Formula & Space group & Theory & Elastic tensor component C$_{44}$ [GPa] & VRH Poisson's ratio & v$_L$ (polycrystal) [km s⁻¹] & Transverse sound velocity v$_t$ of the polycrystalline aggregate [km s⁻¹] & Debye temperature from elastic wave velocities [K] \\
\hline
hexagonal Sc$_2$N & P6$_3$mc & PET-OMat-S (machine-learned potential) & 20.24 & 0.286 & 6.557 & 3.591 & 471.0 \\